Calculated properties

rhombohedral AlLiO2 [R3m, #160]
functional: r2SCAN+D3(BJ)
computed energy band gap: 2.80 eV

orthorhombic WHfSi [Pnma, #62]
functional: mBEEF
computed energy band gap: 0.00 eV

hexagonal CeBaN2 [P6_3/mmc, #194], (11-20) surface plane, d_slab = 3.6 Å
functional: DFT-HSE06
computed energy band gap: 1.20 eV

trigonal Bi2Zn2Ca [P-3m1, #164]
functional: DFT-HSE06
computed energy band gap: 0.00 eV

tetragonal NiNbGe [I4/mmm, #139]
functional: HSEsol
computed energy band gap: 0.00 eV

PbSn2Se2Te [P3m1], (11-20) surface, 8.6 Å film
functional: HISS+SOC
computed energy band gap: 1.34 eV

PtPd5GeSi2 [Amm2], (010) surface, 11.2 Å film
functional: HSE12s
computed energy band gap: 0.00 eV

Pt2Ta, (001) surface slab, thickness of about 10 Å, with substitution of the outermost Pt by Ag
functional: DFT-HSE06
computed energy band gap: 0.00 eV

Co3Cu [R-3m], (11-20) surface, 6.1 Å film
functional: HISS
computed energy band gap: 0.00 eV

monoclinic Hf3PTe3 [P2_1/m, #11], (010) surface plane, d_slab = 3.8 Å
functional: MVS
computed energy band gap: 0.00 eV

trigonal BiCaKI6 [P312, #149]
functional: r2SCAN+D3(BJ)+SOC
computed energy band gap: 2.15 eV

ZnIrMnTi, (110) surface slab, thickness of about 8 Å, with substitution of the outermost Ti by Ta
functional: DFT-PBEsol
computed energy band gap: 0.00 eV

Ta3Cr [P4/mmm], (110) surface, 6.7 Å film
functional: HISS+SOC
computed energy band gap: 0.00 eV

orthorhombic Ag4V3 [Fmmm, #69]
functional: PBEsol+DMFT
computed energy band gap: 0.00 eV

cubic AlPd3 [Pm-3m, #221]
functional: LAK
computed energy band gap: 0.00 eV

BaAuAl2Ge [I4mm], (100) surface, 6.6 Å film
functional: DFT-HSE06
computed energy band gap: 0.00 eV